| Crystal | Space group | Case | Theory | Remark | Result |
|---|---|---|---|---|---|
| Ba<sub>2</sub>TaSnO<sub>6</sub> | P4/mmm | - | TM | - | N(E) within ~0.2 eV of E<sub>F</sub> 0.113 states/eV per atom |
| Ga<sub>4</sub>AsBi<sub>3</sub> | I-42m | - | DFT-PBEsol | - | N(E) within ~0.2 eV of E<sub>F</sub> 0.062 states/eV per atom |
| Ir<sub>4</sub>Ni | R-3m | -3% biaxial strain in the (0001) plane | BEEF-vdW | - | N(E) within ~0.2 eV of E<sub>F</sub> 1.243 states/eV per atom; strain energy E<sub>s</sub> 59.01 meV atom⁻¹; avg. in-plane stress (+ = tension) -24.01 GPa |
| Al<sub>5</sub>N<sub>2</sub>As<sub>2</sub>Sb | R3m | on the lattice of Ga5N2As2Sb | DFT-PBEsol | doubtful | N(E) within ~0.2 eV of E<sub>F</sub> 0.114 states/eV per atom |
| TaNb<sub>2</sub>Mo<sub>5</sub> | I4/mmm | - | LDA+SOC | - | N(E) within ~0.2 eV of E<sub>F</sub> 0.518 states/eV per atom |
| Ir<sub>2</sub>Cu<sub>2</sub>Pd | R-3m | - | DFT (r2SCAN) | - | N(E) within ~0.2 eV of E<sub>F</sub> 0.727 states/eV per atom |
| ZrVNiSi3 | Amm2 | - | r²SCAN+rVV10 | - | N(E) within ~0.2 eV of E<sub>F</sub> 0.672 states/eV per atom |
| Sr2NiCuSb2 | P-6m2 | - | DFT (r2SCAN) | - | N(E) within ~0.2 eV of E<sub>F</sub> 0.536 states/eV per atom; intraband plasma frequency ω<sub>p</sub> (isotropic average) 3.153 eV; intraband plasma energy for polarisation parallel to the basal plane 3.843 eV; ⟨ρλ⟩ (orientational average) 27.89 10⁻¹⁶ Ω m²; ρλ perpendicular to the c-axis 19.50 10⁻¹⁶ Ω m² |